Computed values

CuInHf$_{2}$O$_{6}$ in R3, neutral indium antisite on the hafnium site (site 1 of 2), 40-atom cell by RS-DDH (remark: doubtful) => M$_{tot}$ per cell 1 μ_B
LuBi3O6 in R-3, Cd substituting for Lu (site 1 of 2), 1 in 4 by DFT-PBEsol => M$_{tot}$ per cell 0.971 μ_B, largest atomic spin magnetic moment 0.046 μ_B
GeAs2Te4 in R-3m, Fe substituting for Ge, 25% Fe by TM => M$_{tot}$ per cell 3.999 μ_B, largest atomic spin magnetic moment 3.077 μ_B
Sr2HfTiO6 in C2/m, In substituting for Ti, 1 in 4 by DFT-r2SCAN => M$_{tot}$ per cell 1 μ_B, largest atomic spin magnetic moment 0.109 μ_B
Ca2MnI6, neutral Mn vacancy in a sheet, 36-atom cell by DFT-PBEsol => M$_{tot}$ per cell 13 μ_B, largest atomic spin magnetic moment 4.080 μ_B
Ba$_{2}$Sc$_{2}$O$_{5}$ in P4/mmm, titanium-on-scandium substitution, 1 in 8 by DFT-r2SCAN (remark: doubtful) => M$_{tot}$ per cell 0.185 μ_B, largest atomic spin magnetic moment 0.016 μ_B
Ag$_{2}$TiF$_{6}$ (silver hexafluorotitanate) in P-31m, manganese-on-silver substitution, 1 in 6 by LDA+U => M$_{tot}$ per cell 4.082 μ_B, largest atomic spin magnetic moment 4.676 μ_B
NaFeSe$_{2}$O$_{8}$ in C2/m, hydrogen-on-oxygen substitution (site 3 of 3), 1 in 24 by HLE16 => M$_{tot}$ per cell 14 μ_B, largest atomic spin magnetic moment 3.958 μ_B
GeS$_{2}$ (germanium disulfide) in P4$_{2}$/nmc, rhenium-on-germanium substitution, 1 in 8 by rVV10 (remark: doubtful) => M$_{tot}$ per cell 0.104 μ_B, largest atomic spin magnetic moment 0.050 μ_B
CaInCl$_{3}$ in Cmcm, lead-on-indium substitution, 1 in 6 by r2SCAN+rVV10 => M$_{tot}$ per cell 1 μ_B, largest atomic spin magnetic moment 0.341 μ_B
half-Heusler TiPtGe in F-43m, Ta substituting for Ge, 1 in 8 by mTASK => M$_{tot}$ per cell 1 μ_B, largest atomic spin magnetic moment 0.330 μ_B
Mg2GeSiN4 in Pmn21, Fe substituting for Si, 1 in 4 by DFT (LDA) => M$_{tot}$ per cell 4 μ_B, largest atomic spin magnetic moment 3.128 μ_B
ZnSiO$_{3}$ (zinc metasilicate) in Ibam, iron-on-silicon substitution, 1 in 8 by DFT-PBEsol => M$_{tot}$ per cell 4 μ_B, largest atomic spin magnetic moment 2.908 μ_B
K$_{2}$As$_{3}$ in Fmmm, neutral arsenic vacancy (site 1 of 2), 30-atom cell by DFT-r2SCAN => M$_{tot}$ per cell 1 μ_B, largest atomic spin magnetic moment 0.156 μ_B
Ni$_{8}$Ge in I4/mmm, neutral nickel vacancy (next to 2 Ge and 10 Ni), 27-atom cell by r2SCAN+rVV10 (remark: doubtful) => M$_{tot}$ per cell 11.52 μ_B
In$_{2}$Ga$_{2}$Al$_{3}$P$_{7}$ in R3m, neutral gallium vacancy (site 2 of 2), 42-atom cell by mBEEF (remark: doubtful: the moment doesn't fit the electron count, so bands are partly filled on this k-mesh) => M$_{tot}$ per cell 2.111 μ_B, largest atomic spin magnetic moment 0.300 μ_B
MgMnCr$_{4}$Se$_{8}$ in I-4m2, cobalt-on-chromium substitution, 1 in 8 by DFT-PBEsol => M$_{tot}$ per cell 31 μ_B, largest atomic spin magnetic moment 4.089 μ_B
wurtzite-derived Zn$_{3}$MoN$_{4}$, silicon-on-nitrogen substitution (site 2 of 3), 1 in 16 by N12 => M$_{tot}$ per cell 1 μ_B, largest atomic spin magnetic moment 0.160 μ_B
ordered In$_{0.5}$Al$_{0.5}$As$_{0.25}$Sb$_{0.75}$ in Pm, neutral indium vacancy (next to 4 Sb), 32-atom cell by DFT-r2SCAN => M$_{tot}$ per cell 1 μ_B, largest atomic spin magnetic moment 0.229 μ_B
Ge$_{5}$Si$_{7}$ in Pmm2, cobalt-on-silicon substitution (site 3 of 7), 1 in 28 by r2SCAN+rVV10 => M$_{tot}$ per cell 1 μ_B, largest atomic spin magnetic moment 1.323 μ_B
Y$_{3}$CuSnS$_{7}$ in P6$_{3}$, bismuth-on-sulfur substitution (site 1 of 3), 1 in 14 by DFT-PBEsol (remark: doubtful: the moment doesn't fit the electron count, so bands are partly filled on this k-mesh) => M$_{tot}$ per cell 0.787 μ_B, largest atomic spin magnetic moment 0.197 μ_B
ordered NaBr$_{0.25}$I$_{0.75}$ in Pm-3m, tellurium-on-iodine substitution, 1 in 12 by DFT-r2SCAN => M$_{tot}$ per cell 0.998 μ_B, largest atomic spin magnetic moment 0.430 μ_B
Ti$_{2}$Pd$_{2}$InSb in Fdd2, cadmium-on-indium substitution, 1 in 4 by r2SCAN+D3(BJ)-ATM => M$_{tot}$ per cell 1 μ_B, largest atomic spin magnetic moment 0.247 μ_B
trirutile-type MgBi$_{2}$O$_{6}$, cobalt-on-magnesium substitution, 1 in 4 by r2SCAN+rVV10 (remark: doubtful: the moment doesn't fit the electron count, so bands are partly filled on this k-mesh) => M$_{tot}$ per cell 3.294 μ_B, largest atomic spin magnetic moment 2.766 μ_B